First-principles data

Compound, System, Method, Remark, Result
transition state for gas-phase ligand exchange between MoO2Cl2 and SiF4 to give MoO2ClF and SiClF3, on the S = 0 spin surface, ωB97X-D3(BJ), -, d(Si–Cl) of the forming bond 2.30 angstrom; forming-bond Si-Cl Mayer BO 0.65
transition state of the gas-phase oxidative addition Ru(cod)(CO)2 + SiH2Cl2 → Ru(SiH2Cl)(cod)Cl(CO)2, "singlet path; cod: 1,5-cyclooctadiene", ωB97X-D3(BJ), -, distance between the Si and Cl atoms of the bond being broken 2.18 angstrom; Mayer bond order for the Si-Cl bond being cleaved 0.81; d(Ru–Si) of the forming bond 2.66 angstrom; forming-bond Ru-Si Mayer BO 0.43; d(Ru–Cl) of the forming bond 2.47 angstrom; forming-bond Ru-Cl Mayer BO 0.50
transition state for gas-phase ligand exchange between YCl3 and SiH2Cl2 to give YHCl2 and SiHCl3, "2-step reaction in the singlet state, step 1", ωB97X-D3(BJ), -, r_Si–Cl (bond formed during the reaction) 2.32 angstrom; Mayer bond order of the Si–Cl bond formed in the reaction 0.70
transition state for gas-phase addition of SiH2Cl2 to MoOCl3 to form Mo(SiH2ClO)Cl4, on the doublet potential energy surface, ωB97X-D3(BJ), -, distance between the Si and Cl atoms of the bond being broken 2.33 angstrom; Mayer bond order for the Si-Cl bond being cleaved 0.64; d(Mo–Cl) of the forming bond 2.51 angstrom; forming-bond Mo-Cl Mayer BO 0.56; d(Si–O) of the forming bond 1.91 angstrom; forming-bond Si-O Mayer BO 0.57
transition state of the gas-phase ligand exchange NiCl2 + SiH3N(CH3)2 → Ni(N(CH3)2)Cl + SiH3Cl, along the triplet reaction coordinate, ωB97X-D3(BJ), -, d(Si–Cl) of the forming bond 2.15 angstrom; forming-bond Si-Cl Mayer BO 0.86
transition state of the ligand-exchange reaction RhCl3 + SiH3N(CH3)2 → Rh(N(CH3)2)Cl2 + SiH3Cl in the gas phase, on the S = 0 spin surface, ωB97X-D3(BJ), -, d(Si–Cl) of the forming bond 2.32 angstrom; forming-bond Si-Cl Mayer BO 0.65
saddle point for the gas-phase GeCl4 + Si2Cl6 → GeCl3SiCl3 + SiCl4 silylation reaction, on the S = 0 spin surface, ωB97X-D3(BJ), -, d(Si–Cl) of the forming bond 2.20 angstrom; forming-bond Si-Cl Mayer BO 0.78
gas-phase reaction of NiCl2 with SiH2Cl2 giving the oxidative-addition product Ni(SiH2Cl)Cl3, -, ωB97X-D3(BJ), "a species has a lower, rearranged form; an atom bridges the metal and another atom in the product; a species is a high-lying quintet, not what would really form", internuclear distance R(Si-Cl) of the ruptured bond in the reaction product 3.45 angstrom; Si–Cl Mayer bond order in the product (broken bond) 0.03; length of the newly formed Ni–Si bond in the product 2.79 angstrom; Mayer bond order (MBO) of the newly formed Ni–Si bond in the product 0.27; length of the newly formed Ni–Cl bond in the product 2.11 angstrom; Mayer bond order (MBO) of the newly formed Ni–Cl bond in the product 1.04
reactant complex of the gas-phase reaction HfCl4 + Si(OH)3(Si(OH)3) → Hf(Si(OH)3)Cl3 + SiCl(OH)3, "singlet; second reactant: a molecular model of an oxygen vacancy, which is an Si-Si bond; surface modeled: silica", ωB97X-D3(BJ), -, r_Si–Cl (bond formed during the reaction) 3.15 angstrom; Mayer bond order of the Si–Cl bond formed in the reaction 0.09